r2SCAN+rVV10 run on NbNaRbCl₆ (P3̄1c, No. 163) finished: other spins edge below the valence band top = 2.59 eV, other spins edge above the conduction band bottom = 0.44 eV
r2SCAN+U run on URb₂Cl₅F (Cm, No. 8) finished: other spins edge below the valence band top = 1.79 eV, other spins edge above the conduction band bottom = 0.78 eV
r²SCAN run on GdY₃P₄O₁₆ (Cm, No. 8) finished: other spins edge below the valence band top = 0.00 eV, other spins edge above the conduction band bottom = 1.30 eV
r2SCAN+rVV10 run on C18H24CuN6O10 (P-1) finished: other spins edge below the valence band top = 0.47 eV, other spins edge above the conduction band bottom = 1.36 eV
r2SCAN+U run on Mn₅Cd₃Cl₁₆ (Cm, No. 8) finished: other spins edge below the valence band top = 0.09 eV, other spins edge above the conduction band bottom = 0.04 eV
r2SCAN+U run on FeCu₃BiY₂Sr₃O₁₂ (Amm2, No. 38) finished: other spins edge below the valence band top = 0.00 eV, other spins edge above the conduction band bottom = 0.24 eV
r2SCAN+U run on Ba4Fe3MoO12 (P4/mmm) finished: other spins edge below the valence band top = 0.06 eV, other spins edge above the conduction band bottom = 1.04 eV
r2SCAN+rVV10 run on UPbBr₆ (C2/c, No. 15) finished: other spins edge below the valence band top = 1.10 eV, other spins edge above the conduction band bottom = 0.86 eV
r2SCAN+U+rVV10 run on CoH₁₀P₄O₁₆ (P1̄, No. 2) finished: other spins edge below the valence band top = 0.55 eV, other spins edge above the conduction band bottom = 1.42 eV
r²SCAN run on Cs3ReF8 (P63mc) finished: other spins edge below the valence band top = 1.31 eV, other spins edge above the conduction band bottom = 0.33 eV
r2SCAN+U+rVV10 run on VKCl₄ (I4₁/amd, No. 141) finished: other spins edge below the valence band top = 1.66 eV, other spins edge above the conduction band bottom = 0.93 eV
r2SCAN+U run on MnC₂O₆ (P2₁/c, No. 14) finished: other spins edge below the valence band top = 0.04 eV, other spins edge above the conduction band bottom = 0.72 eV